DFT results

Bi2FeGaO6 (R3) by r2SCAN+U, with HSE06's ε∞ → static dielectric constant κ 40.7
Mn₄Ta₂O₉ (P-3c1, #165) by r2SCAN+U, with HSE06's ε∞ → static dielectric constant κ 16.1
NaTaN₂ (R-3m, #166), gap: HSE06, wavelength: 589, thickness: 500 by r2SCAN with independent particles and HSE06's gap, at 589 nm → refractive index n at 589 nm (below the direct band gap) 2.945, birefringence at 589 nm (if below the direct band gap) 0.754
BiSc₂O₂ (I4/mmm, #139) by DFT (r2SCAN) → compression modulus 86 GPa
barium indate (Ba₂In₂O₅) (Ima2, #46) by DFT (r2SCAN) → D_calc 6.33 g/cm3, energy relative to competing phases 2 meV atom⁻¹, cohesive energy of the solid 4.87 eV per atom
Ta₃Pd₂ (R-3m, #166) by G0W0 from r2SCAN → τe at 2 eV (G₀W₀) 5.6 fs, inelastic mean free path (IMFP) of 2 eV electrons from G₀W₀ 2.6 nm, inelastic mean free path (IMFP) of 5 eV electrons from G₀W₀ 0.7 nm, inelastic lifetime τ of 2 eV holes in the G0W0 approximation 4.5 fs, hole IMFP at 2 eV (G0W0) 1.6 nm
LaPdIn₅ (P4/mmm, #123), (102) surface by r2SCAN+rVV10 → vacuum work function 3.90 eV
Pt₄SeS₃ (P-4m2, #115) by DFT (r2SCAN) → D_calc 10.24 g/cm3, energy relative to competing phases 14 meV atom⁻¹, cohesive energy of the solid 4.76 eV per atom
LaPd₅ (P6/mmm, #191), (20-21) surface by DFT (r2SCAN) → specific surface energy 1.43 J m⁻²
ReIr₃ (P6₃/mmc, #194) by r2SCAN, from the Fermi surface → average unscreened plasma frequency 5.70 eV
KSnO₂ (P-1, #2) by a fit to the RPA's screening (on r2SCAN's bands) → screening parameter 1.32 Å⁻¹
CuZn₂TeO₆ (Ibca, #73) by hybrid DFT (HSE06) (remark: with a line 96% as strong at 412 cm⁻¹) → HSE06 frequency of the most intense IR mode 670 cm⁻¹